Simulation summary

* protonolysis reaction Al(C$_{2}$H$_{5}$)$_{3}$(g) + PH$_{3}$(g) → Al(C$_{2}$H$_{5}$)$_{2}$(PH$_{2}$)(g) + C$_{2}$H$_{6}$(g): ωB97X-D3(BJ) r(Al–P) for the bond formed in the first product 2.32 Å, Mayer bond index for the Al-P bond formed in the first product 1.07, Hirshfeld atomic charge of aluminum in product 1 0.51 e, interatomic distance R(H-C) of the newly created bond in the second product 1.10 Å, Mayer bond order of the new H-C bond in the second product 0.98
* the second intermediate in the aqueous oxidation of the Al-P bond of Al(OH)2(H2O)-PH2 (a cluster model of AlP) by H2O2, 3 further explicit waters, etchant at 1 mol/L, multistep oxidation; at this point: with the bond whole and a new group other than water on the metal: B3LYP-D4/C-PCM distance between the central Al and the leaving P 2.659 Å
* the fourth transition state in the aqueous cleavage of the Al-P bond of Al(OH)2(H2O)-PH2 (a cluster model of AlP) by H3PO4, 3 further explicit waters, etchant at 1 mol/L, a path on which the metal first binds the new group; at this point: Al-P breaks: B3LYP-D4/C-PCM distance between the central Al and the leaving P 2.983 Å, abs(ν$_{imag}$) 59 cm⁻¹